First-principles data

- C (space group Fd-3m), Y on C's site, charge 0, spin 1/2, about Cs symmetry, nucleus: C with 4 C at 1.49 to 1.59 Å and 1 Y at 2.43 Å, 1.49 Å from the atom with the most spin, mean of 2 alike: HSE smallest-magnitude principal component of the carbon-13 HFC tensor -11.5 MHz, intermediate-magnitude principal value of the ¹³C hyperfine tensor -14.3 MHz, largest-magnitude principal component of the carbon-13 HFC tensor -15.8 MHz, core spin-polarisation contribution to the ¹³C Fermi contact term 1.15 MHz
- 4H-SiC, Cl–N complex (Cl_C–N_C), 4H polytype, charge -1, spin 1/2, on the hexagonal site of C and the hexagonal site of C, about C1 symmetry, nucleus: C with 4 Si at 1.88 to 1.89 Å, 4.42 Å from the atom with the most spin: HSE smallest-magnitude principal component of the carbon-13 HFC tensor 22.1 MHz, intermediate-magnitude principal value of the ¹³C hyperfine tensor 22.2 MHz, largest-magnitude principal component of the carbon-13 HFC tensor 26.5 MHz, core spin-polarisation contribution to the ¹³C Fermi contact term -0.98 MHz